Computed values

| Compound | Theory | Remark | Result |
|---|---|---|---|
| SnS with 35% SnSe, doped with 10^19.2 cm⁻³ Na, grown at 200 °C with anion share 1 | Our DFT code (r2SCAN) | an upper limit | log10 of the compensating charge density in e/cm³ 12 |
| SnSe containing 10^18.64 Li atoms/cm³, grown at 283 °C and anion richness 1 (0 = anion-poor, 1 = anion-rich) | Our DFT code (r2SCAN) | an upper limit | log10 of the compensating charge density in e/cm³ 12 |
| GeO2, doped with 10^18.3 cm⁻³ Ga, grown at 700 °C with anion share 0.9 | Our DFT code (r2SCAN) | an upper limit | log10 of the compensating charge density in e/cm³ 12 |
| Ga-doped Ge (10^19.9 cm⁻³) grown at 600 °C | VASP (PBEsol with hybrid band edges) | an upper limit | log10 of the compensating charge density in e/cm³ 12 |
| Si, doped with 10^19.25 cm⁻³ Ga, grown at 900 °C | Our DFT code (r2SCAN) | an upper limit | log10 of the compensating charge density in e/cm³ 12 |
| GeSi alloy (Si fraction: 50%, dopant: Ga, doping level: 10^18.7/cm³, growth temperature: 450 °C) | VASP (PBEsol) | an upper limit | log10 of the compensating charge density in e/cm³ 12 |
| WS₂ containing 10^19.6 Nb atoms/cm³, grown at 600 °C and anion richness 0 (0 = anion-poor, 1 = anion-rich) | Our DFT code (r2SCAN) | an upper limit | log10 of the compensating charge density in e/cm³ 12 |
| WSe2, doped with 10^18.8 cm⁻³ As, grown at 1025 °C with anion share 0.25 | Our DFT code (r2SCAN) | an upper limit | log10 of the compensating charge density in e/cm³ 12 |
| SnS, doped with 10^17.6 cm⁻³ Na, grown at 250 °C with anion share 1 | VASP (PBEsol) | an upper limit | log10 of the compensating charge density in e/cm³ 12 |
| CuAlO₂ grown at 1100 °C (anion share 0.72, Cu share 1) with Mg at a doping level of 10^20 cm⁻³ | VASP (PBEsol) | - | log10 of the compensating charge density in e/cm³ 15.86; dopant supersaturation -0.968 eV |
| MoSe₂ containing 10^20 Nb atoms/cm³, grown at 1100 °C and anion richness 0.65 (0 = anion-poor, 1 = anion-rich) | VASP (PBEsol with hybrid band edges) | an upper limit | log10 of the compensating charge density in e/cm³ 12 |
| crystal of CuGaO₂ with magnesium doping of 10^19.59 per cm³, thermally annealed at 410 °C following 410 °C growth at anion share 0.62 and copper share 1 under hydrogen at 10^−1 bar | Our DFT code (r2SCAN) | hydrogen from H2 or its compound with the anion, whichever gives it the lower chemical potential; an upper limit | log10 of the compensating charge density in e/cm³ 12 |